Computed values

## Na6CdGe2 (No. 12), Al dopant on a Cd site (AlCd), 1 out of 4
r2SCAN results
energy of substitution: 0.41 eV

## La2GaAl5 (Amm2), Pb substituting for Ga, 1 in 4
LDA results
remark: doubtful: it includes the strain energy of another functional's geometry
energy of substitution: 0.54 eV

## BaAlSnH (No. 156), (11-20) surface, 9.1 Å thick film
mTASK results
valence band maximum below the vacuum level: 3.61 eV

## Rh3Zn (No. 194), neutral vacancy on the Zn sublattice (VZn), supercell of 24 atoms
PBEsol results
density of states within about 0.4 eV of the Fermi energy: 1.369 states/eV per atom

## HgCd2 (No. 139), (001) surface, 8.7 Å thick film
TASK results
E_vac − EF: 3.47 eV

## alpha-gadolinium sesquisulfide
PBEsol results
calculated energy gap: 0.40 eV
expt.: Gd2S3 (phase not stated): band gap 2.55 eV

## Al2AsSb (No. 38), (110) surface, 7.7 Å thick film
PBEsol results
E_vac − EF: 4.50 eV

## Ta2Nb3Ru5 (P2/m), Pb substituting for Ta, 1 in 6
PBEsol results
density of states within about 0.4 eV of the Fermi energy: 0.623 states/eV per atom